Calculated properties

Formula & Symmetry & System & Functional & Remark & Substitutional energy [eV] \\
\hline
Al6IrLa & P4/mmm, #123 & Zr(La) center, 1 in every 4 substituted & HSE06 & - & 1.76 \\
Bi2InO6Sc & R3, #146 & Sn(Bi) center (site 2 of 2), 1 in every 8 substituted & HSE06 & - & 0.59 \\
Ni2Si4Ti3 & C2/m, #12 & Fe(Ni) center, 1 in every 8 substituted & PBEsol & - & 0.42 \\
MnFePd3Ni3 & P4mm & Cu substituting for Mn, 1 in 4 & PET-OMat-S (machine-learned potential) & - & 0.58 \\
ordered InP0.5Sb0.5 & P3m1, #156 & S(P) center, 1 in every 9 substituted & PET-OMAD-S (machine-learned potential) & - & -0.54 \\
Na2S6Sn2Zn & Fdd2, #43 & In(Sn) center, 1 in every 8 substituted & PET-OMat-S (machine-learned potential) & - & 0.49 \\
C2N2Nb3Ti & R3m, #160 & O(C) center (next to 3 Nb and 3 Ti), 1 in every 8 substituted & PBEsol & - & -2.84 \\
BiBrCa4Te2 & I4/mmm, #139 & I(Te) center, 1 in every 10 substituted & PBEsol & doubtful & 0.46 \\
Cd2MgSeTe2 & P1, #1 & S(Se) center (next to 2 Cd and 2 Mg), 1 in every 6 substituted & PBEsol & - & -0.17 \\
Hf2Si2TaZr & Fmm2, #42 & W(Hf) center, 1 in every 12 substituted & HSE06 & - & 1.34 \\
beta-P2Zn & - & Al(Zn) center (site 1 of 2), 1 in every 8 substituted & r²SCAN & - & 0.44 \\
Zn5STe4 & Cm & P substituting for Te (site 2 of 2), 1 in 12 & PBEsol & doubtful & 0.92 \\
SnTe3 & P4/mmm, #123 & In(Sn) center, 1 in every 8 substituted & PBEsol & - & 0.05 \\
orthorhombic O3VY & - & Se(O) center (5-fold site), 1 in every 24 substituted & PBEsol & - & 5.71 \\
GdNbO4 & C2/c & P substituting for O (3-fold site), 1 in 16 & r²SCAN & doubtful: it includes the strain energy of another functional's geometry & 7.62 \\
Al2Sn4Sr3 & C2/m, #12 & Ga(Al) center, 1 in every 6 substituted & r²SCAN & - & -0.08 \\